formula & space group & system & theory & result \\
\hline
rhombohedral ordered BeS0.2Te0.8 & R3m & under biaxial strain of -1% in the (10-10) plane & SevenNet-l3i5 (machine-learned potential) & lowest optical phonon at the zone centre (negative if imaginary) 44.92 cm⁻¹ \\
monoclinic Ag6In & C2/m & same cell size and shape as Ag6Al & MACE-MPA-0 (machine-learned potential) & lowest optical phonon at the zone centre (negative if imaginary) 73.99 cm⁻¹ \\
hexagonal AuSn & P-6m2 & - & PET-OMat-S (machine-learned potential) & lowest optical phonon at the zone centre (negative if imaginary) 62.97 cm⁻¹ \\
cubic Lu2CuAu & Fm-3m & same cell size and shape as Y2CuAu & hybrid DFT (HSE06) & lowest optical phonon at the zone centre (negative if imaginary) 48.35 cm⁻¹ \\
monoclinic AsS2 & C2/m & - & r²SCAN+D3(BJ) & lowest optical phonon at the zone centre (negative if imaginary) -121.9 cm⁻¹ \\
rock-salt GaN & Fm-3m & -3% biaxial strain in the (111) plane, other dimensions held & hybrid DFT (HSE06) & lowest optical phonon at the zone centre (negative if imaginary) 337.2 cm⁻¹ \\
Al2Se3 & Cc & - & DFT (r2SCAN) & lowest optical phonon at the zone centre (negative if imaginary) 56.32 cm⁻¹; mean electronic relative permittivity 5.348; long-wavelength refractive index (mean over directions) 2.312 \\
2H-TaS2 & - & +3% uniaxial strain parallel to [1-100] & r²SCAN+D3(BJ) & lowest optical phonon at the zone centre (negative if imaginary) 24.89 cm⁻¹ \\
tetragonal RbLiTe & P4/nmm & - & DFT (PBEsol) & lowest optical phonon at the zone centre (negative if imaginary) 58.27 cm⁻¹; mean electronic relative permittivity 4.602; mean lattice thermal conductivity at 300 K 1.887 W/(m K); lattice thermal conductivity across the c axis at 300 K 2.320 W/(m K); lattice thermal conductivity along the c axis at 300 K 1.020 W/(m K); mean lattice thermal conductivity at 300 K with a single isotope of each element 1.936 W/(m K) \\
Sr2ZrTiO6 & C2/m & +1.6% biaxial strain in the (001) plane & DFT (r2SCAN) & lowest optical phonon at the zone centre (negative if imaginary) 30.10 cm⁻¹; mean electronic relative permittivity 4.851; long-wavelength refractive index (mean over directions) 2.202 \\
cubic KTl2AlF6 & Fm-3m & - & hybrid DFT (HSE06) & lowest optical phonon at the zone centre (negative if imaginary) -43.06 cm⁻¹ \\
trigonal Rh2CuAl9 & P-3m1 & - & hybrid DFT (HSE06) & lowest optical phonon at the zone centre (negative if imaginary) 64.57 cm⁻¹ \\
GaBP2 & R3m & +1% biaxial strain in the (0001) plane & DFT (r2SCAN) & lowest optical phonon at the zone centre (negative if imaginary) 140.2 cm⁻¹; mean lattice thermal conductivity at 300 K 42.60 W/(m K); lattice thermal conductivity across the c axis at 300 K 42.58 W/(m K); lattice thermal conductivity along the c axis at 300 K 42.64 W/(m K); mean lattice thermal conductivity at 300 K with a single isotope of each element 45.87 W/(m K) \\
orthorhombic TaNb4Mo & Cmmm & -1% uniaxial strain parallel to [100] & PET-OMAD-S (machine-learned potential) & lowest optical phonon at the zone centre (negative if imaginary) 108.3 cm⁻¹ \\
cubic MgZrFe4 & F-43m & - & DFT (r2SCAN) & lowest optical phonon at the zone centre (negative if imaginary) 124.7 cm⁻¹ \\
A15 Ta3Ge & Pm-3n & - & SevenNet-l3i5 (machine-learned potential) & lowest optical phonon at the zone centre (negative if imaginary) 81.63 cm⁻¹ \\